Computed values

Compound  Space group  Method  Lowest antisite pair formation energy [eV]
intermetallic LaMg₅Pd₂  Immm, orthorhombic  r²SCAN  1.25